formula, symmetry, functional, remark, total magnetic moment per atom [μB per atom], observed
GdCo4B, P6/mmm, r2SCAN meta-GGA, -, 0.42, saturation moment per atom = 0.542 μB
YGa3N4, P6_3/mmc, r2SCAN meta-GGA, -, 0.00, -
ScCrTaO7, P-3m1, r²SCAN+rVV10, -, 0.00, -
ScVAsSe2, C2/m, r²SCAN+rVV10, -, 0.00, -
HfTiMnC, P4mm, r2SCAN meta-GGA, -, 0.43, -
ZnCoO2, R3m, r²SCAN+U, -, 0.00, -
RuVO4, Cc, r²SCAN+U, the magnetic order is undecided, 0.00, -
CaSc2O4, Pnma, HSE06 hybrid DFT, -, 0.00, -
Cu2AsF, P6_3/mmc, r²SCAN+rVV10, -, 0.00, -
strontium hexafluorotitanate, R-3m, r2SCAN meta-GGA, -, 0.00, -
Ni5HfO4(BO3)2, Pnma, r²SCAN+U, -, 0.00, -
GaHf3N5, Cmcm, r2SCAN meta-GGA, -, 0.00, -
FeRhIn6, Pmn2_1, r2SCAN meta-GGA, -, 0.00, -
TiInC, P4/nmm, r2SCAN meta-GGA, -, 0.00, -
ScGaN2, P3m1, r2SCAN meta-GGA, the magnetic order is undecided, 0.01, -
HfSb, P2_13, DFT (PBEsol), -, 0.00, -